Simulation summary

formula & space group & case & theory & change of the net moment by a vacancy [μB] \\
\hline
orthorhombic ScMoO4 & Pbcn & neutral missing Sc atom (V_Sc) & r²SCAN & 0.02 \\
Co6Al19 & C2/m & neutral Co vacancy & r²SCAN & 0.00 \\